At the r2SCAN+rVV10 level, PbSb₂Te₄ in R3̄m, rhombohedral shows a mass per unit volume of 6.83 g/cm^3, a ΔE vs. competing phases of 7 meV/atom and a cohesive energy of the solid of 2.87 eV atom⁻¹.
At the r2SCAN meta-GGA level, trigonal trimagnesium diarsenide shows a mass per unit volume of 3.51 g/cm^3, a ΔE vs. competing phases of 32 meV/atom and a cohesive energy of the solid of 2.94 eV atom⁻¹. Experiment gives Mg3As2 (phase not stated) a density of 3.15 g/cm³ (298 K).
At the r2SCAN+rVV10 level, LiTl₄F₅ in P1̄, triclinic shows a mass per unit volume of 7.85 g/cm^3, a ΔE vs. competing phases of 68 meV/atom and a cohesive energy of the solid of 3.63 eV atom⁻¹.
At the r2SCAN meta-GGA level, YPdIn in P6̄2m, hexagonal shows a mass per unit volume of 7.89 g/cm^3, a ΔE vs. competing phases of -44 meV/atom, a cohesive energy of the solid of 4.44 eV atom⁻¹ and an electronic DOS g(EF) of 0.76 per eV per atom.